Simulation summary

amorphous InGaZnO4 (cooled at 270 K/ps), O atom (bonded to 3 Ga; 2.94 Å from the defect) at an O vacancy holding two H (charge 0; as two H on metals; the missing O was bonded to 2 Ga and 1 Zn; nearest metals Zn at 1.8 Å, Ga at 2.0 Å, Ga at 2.2 Å, In at 3.6 Å and Zn at 3.7 Å)
functional: HSE06 on r²SCAN geometries
remark: such values missed their lab check; a learned potential made the glass; includes a lasting rearrangement of the glass
¹⁷O NMR quadrupolar coupling parameter C_Q: 6.52 MHz

amorphous InGaZnO_x (In/Ga/Zn molar ratio 4/2/3), O atom (bonded to 1 Ga and 2 Zn at 1.83 to 2.00 Å), quenched sample no. 5, free of defects
functional: r2SCAN meta-GGA
remark: such values missed their lab check; a learned potential made the glass
¹⁷O NMR quadrupolar coupling parameter C_Q: 4.23 MHz
quadrupolar asymmetry parameter ηQ: 0.24

amorphous In-Zn oxide (In:Zn = 1:2), O atom (bonded to 2 In and 2 Zn at 1.92 to 2.41 Å), defect-free, quenched sample 2
functional: LAK on r²SCAN geometries
remark: such values missed their lab check; a learned potential made the glass
¹⁷O NMR quadrupolar coupling parameter C_Q: 3.10 MHz

amorphous InGaZnO_x (In/Ga/Zn molar ratio 2/1/2), O atom (bonded to 3 In; to 3 In and 1 Ga without the defect; 3.58 Å from the defect) at an O vacancy (charge +2; the missing O was bonded to 2 In, 1 Ga and 1 Zn; nearest metals Zn at 1.9 Å, Ga at 2.0 Å, In at 2.4 Å, In at 2.6 Å and Ga at 3.3 Å)
functional: LAK on r²SCAN geometries
remark: such values missed their lab check; a learned potential made the glass
¹⁷O NMR quadrupolar coupling parameter C_Q: 2.48 MHz

amorphous In-Ga-Zn oxide (In:Ga:Zn = 1:2:1), O atom (bonded to 1 In, 2 Ga and 1 Zn at 1.88 to 2.28 Å), defect-free, quenched sample 3
functional: r²SCAN with semicore states
remark: such values missed their lab check; a learned potential made the glass
¹⁷O NMR quadrupolar coupling parameter C_Q: 1.26 MHz

amorphous InGaZnO_x (In/Ga/Zn molar ratio 4/1/1), O atom (bonded to 3 In and 1 Ga; 2.99 Å from the defect) at an O vacancy holding one H (charge +1; as H on metal; the missing O was bonded to 3 In and 1 Ga; nearest metals In at 2.2 Å, In at 2.3 Å, Zn at 2.8 Å, In at 2.8 Å and Ga at 3.3 Å)
functional: LAK on r²SCAN geometries
remark: such values missed their lab check; a learned potential made the glass
¹⁷O NMR quadrupolar coupling parameter C_Q: -2.08 MHz

amorphous In-Ga-Zn oxide (In:Ga:Zn = 5:1:6), O atom (bonded to 3 In and 1 Zn at 2.11 to 2.14 Å), defect-free, quenched sample 4
functional: LAK on r²SCAN geometries
remark: such values missed their lab check; a learned potential made the glass
¹⁷O NMR quadrupolar coupling parameter C_Q: -3.53 MHz

amorphous gallium-zinc oxide (1:1 Ga:Zn), O atom (bonded to 2 Ga and 2 Zn at 1.92 to 2.04 Å), quenched sample no. 2, free of defects
functional: r2SCAN meta-GGA
remark: such values missed their lab check; a learned potential made the glass
¹⁷O NMR quadrupolar coupling parameter C_Q: 2.90 MHz
quadrupolar asymmetry parameter ηQ: 0.73

amorphous InGaZnO_x (In/Ga/Zn molar ratio 1/3/2), O atom (bonded to 2 Ga and 1 Zn; 3.10 Å from the defect) at an O vacancy (charge +2; the missing O was bonded to 1 In, 1 Ga and 2 Zn; nearest metals In at 2.4 Å, Zn at 2.5 Å, Zn at 2.8 Å, Ga at 3.0 Å and Ga at 3.3 Å)
functional: r2SCAN meta-GGA
remark: such values missed their lab check; a learned potential made the glass
¹⁷O NMR quadrupolar coupling parameter C_Q: 4.98 MHz
quadrupolar asymmetry parameter ηQ: 0.47

amorphous indium-gallium oxide (1:1 In:Ga), O atom (bonded to 3 In at 2.06 to 2.12 Å), quenched sample no. 1, free of defects
functional: r2SCAN meta-GGA
remark: such values missed their lab check; a learned potential made the glass
¹⁷O NMR quadrupolar coupling parameter C_Q: 4.57 MHz
quadrupolar asymmetry parameter ηQ: 0.69

amorphous In-Zn oxide (In:Zn = 1:1), O atom (bonded to 2 In and 2 Zn at 2.01 to 2.26 Å), defect-free, quenched sample 2
functional: r2SCAN meta-GGA
remark: such values missed their lab check; a learned potential made the glass
¹⁷O NMR quadrupolar coupling parameter C_Q: 3.39 MHz
quadrupolar asymmetry parameter ηQ: 0.18

amorphous indium-gallium oxide (2:1 In:Ga), O atom (of a hydroxyl; neighbours In at 2.08 Å (which has 4 O), In at 2.14 Å (6 O); H at 1.025 Å; 1.03 Å from the defect) at an O vacancy holding two H (charge +2; as one H on metal and a hydroxyl; the missing O was bonded to 3 In and 1 Ga; nearest metals In at 2.1 Å, Ga at 2.1 Å, In at 2.4 Å, In at 2.6 Å and In at 3.3 Å)
functional: HSE06 on r²SCAN geometries
remark: such values missed their lab check; a learned potential made the glass
¹⁷O NMR quadrupolar coupling parameter C_Q: 5.73 MHz
quadrupolar asymmetry parameter ηQ: 0.20